DFT results

[r²SCAN with semicore states] amorphous Ga-Zn oxide (Ga:Zn = 1:1), O atom (bonded to 2 Ga and 1 Zn at 1.83 to 1.99 Å), defect-free, quenched sample 5 (remark: such values missed their lab check; a learned potential made the glass): ¹⁷O quadrupole coupling C_Q (eQV_zz/h) = 4.68 MHz
[r²SCAN] amorphous In-Ga-Zn oxide (In:Ga:Zn = 1:1:2), O atom (bonded to 1 Ga and 2 Zn; 3.42 Å from the defect) at an O vacancy holding two H (charge +2; as one H on metal and a hydroxyl; the missing O was bonded to 1 In, 1 Ga and 2 Zn; nearest metals Zn at 2.0 Å, Zn at 2.0 Å, In at 2.2 Å, Ga at 2.4 Å and Zn at 3.4 Å) (remark: such values missed their lab check; a learned potential made the glass): ¹⁷O quadrupole coupling C_Q (eQV_zz/h) = 4.47 MHz, quadrupolar asymmetry = 0.38
[LAK on r²SCAN geometries] indium gallium oxide (amorphous, 2 In per 1 Ga), O atom (bonded to 3 In and 1 Ga; 3.72 Å from the defect) at interstitial H (charge +1; as a hydroxyl; nearest metals In at 2.5 Å, In at 2.5 Å, In at 2.8 Å, In at 3.0 Å and In at 3.1 Å) (remark: such values missed their lab check; a learned potential made the glass): ¹⁷O quadrupole coupling C_Q (eQV_zz/h) = -2.15 MHz
[r²SCAN] amorphous mixed oxide of indium, gallium and zinc in the atomic proportions 1:2:1, O atom (bonded to 1 In and 2 Ga; 2.70 Å from the defect) at an O vacancy holding two H (charge +2; as one H on metal and a hydroxyl; the missing O was bonded to 2 Ga and 1 Zn; nearest metals Ga at 1.6 Å, Zn at 2.7 Å, Ga at 2.8 Å, Ga at 2.8 Å and Ga at 3.1 Å) (remark: such values missed their lab check; a learned potential made the glass): ¹⁷O quadrupole coupling C_Q (eQV_zz/h) = 5.46 MHz, quadrupolar asymmetry = 0.53